InGa3As4 (space group P-43m), (210) surface, ending in In (out of InGa) over As, half a plane of Ga and As, from the bulk band edges by HSE -> electron affinity 3.71 eV
zincite (ZnO), Li–S defect pair (Li_Zn–S_O) by HSE (remark: Li_Zn–S_O(+5) can rearrange into a lower defect; Li_Zn–S_O(+5) may not be converged; a level of Li_Zn(0) may be missing; Li_Zn probably holds its hole too weakly here; the host may rearrange around S_O(+2)) -> binding energy E_b (energy cost of separating the pair) for E_F at the VBM 3.31 eV
V6O11 (space group P-1), (103) surface, ending in 2 O over 2 O and 2 O by r²SCAN -> surface energy 0.96 J/m2
KBiP2S6 (space group P21), (100) surface, ending in S over S, from the bulk band edges by r²SCAN -> VBM depth below vacuum 6.15 eV